We ran r2SCAN on Li₄Ca₂MgSi₂N₆ (C2/m) (at 600 K) and found that its frequency below which heat is carried (50%) is 123 cm-1 and its frequency below which heat is carried (90%) is 341 cm-1.
We ran r2SCAN on NdAl₃(BO₃)₄ (R32) (at 600 K) and found that its frequency below which heat is carried (50%) is 117 cm-1 and its frequency below which heat is carried (90%) is 320 cm-1.
We ran r2SCAN+rVV10 on InAsS₄ (I4̄) (at 600 K) and found that its frequency below which heat is carried (50%) is 36 cm-1 and its frequency below which heat is carried (90%) is 61 cm-1.
We ran r2SCAN+rVV10 on ZrNCl (R-3m) (at 600 K) and found that its frequency below which heat is carried (50%) is 87 cm-1 and its frequency below which heat is carried (90%) is 209 cm-1.